With r2SCAN+U, we obtain for CrF2 (space group P21/c) an E$_{form}$ of -2.7 eV atom⁻¹. Measurements on CrF2 (P21/c) find a formation enthalpy of -778 kJ/mol, or -2.69 eV/atom (298 K).